Calculated properties

- tantalum nitride (TaN) in Fm$\bar{3}$m, randomly distributed N vacancies, N-site fraction 6%, overall site fraction 2.9/100, no phonons, direction-averaged: r²SCAN + Kubo-Greenwood on PBEsol geometries (remark: not checked against measurements; may be somewhat high, as the method gives the perfect crystal a resistivity too; the perfect host distorts too; part may come from the host's own distortion) residual resistivity 65.6 μΩ cm, residual resistivity per defect concentration 23 μΩ cm per % of sites
- W2N in I41/amd, randomly placed O atoms on N sites, 12.0 per 100 lattice sites, or 36% of the N sites, atoms at rest, averaged over directions: r²SCAN + Kubo-Greenwood on PBEsol geometries (remark: not checked against measurements) residual resistivity 42.3 μΩ cm, residual resistivity per defect concentration 3.5 μΩ cm per % of sites
- nickel monosilicide (NiSi) in Pnma, H atoms dispersed at random in the lattice interstices, c = 3.1/100 per lattice site, no phonons, direction-averaged: PBEsol + Kubo-Greenwood (remark: not checked against measurements; the extrapolation to zero broadening is over 20% unsure; may be somewhat high, as the method gives the perfect crystal a resistivity too) residual resistivity 3.4 μΩ cm, residual resistivity per defect concentration 1.1 μΩ cm per % of sites
- titanium nitride (TiN) in Fm$\bar{3}$m, randomly distributed N vacancies, N-site fraction 24%, overall site fraction 12.0/100, no phonons, direction-averaged: PBEsol + Kubo-Greenwood (remark: not checked against measurements) residual resistivity 140 μΩ cm, residual resistivity per defect concentration 12 μΩ cm per % of sites